Calculated properties

1. cubic ScPb2TaO6 in Fm-3m: HSE06 volume 13.4 A^3/atom
2. VIrCoGa in F-43m, No. 216: SevenNet-l3i5 (machine-learned potential) volume 13.2 A^3/atom
3. ordered Mo0.5W0.5N in P-6m2, No. 187, under 20 GPa pressure: PET-OMat-S (machine-learned potential) volume 9.8 A^3/atom
4. ordered Sr0.8Ba0.2O in I4/m, No. 87: B1WC volume 17.5 A^3/atom
5. Ca2ZrSnS6 in P21/c, +1.6% biaxial strain in the (001) plane: PBEsol volume 22.1 A^3/atom
6. Al2GeSe in I-42d, No. 122, -0.8% biaxial strain parallel to (001): r²SCAN volume 23.4 A^3/atom
7. WMoO5 in Amm2, No. 38, under 2 GPa pressure: PET-OMAD-S (machine-learned potential) volume 13.0 A^3/atom
8. Ni5In3 in Cmmm, No. 65, +1.6% biaxial strain parallel to (010): HSE06 volume 14.1 A^3/atom
9. Hg2SnSiAs4 in Fmm2: PBEsol volume 26.1 A^3/atom
10. SrMgPF in P4/nmm, No. 129: r²SCAN+rVV10 volume 19.6 A^3/atom
11. C5H4N2Se2 in P21/m: r²SCAN+rVV10 volume 11.7 A^3/atom
12. Ti5MoFe6 in Immm, No. 71: SevenNet-l3i5 (machine-learned potential) volume 13.0 A^3/atom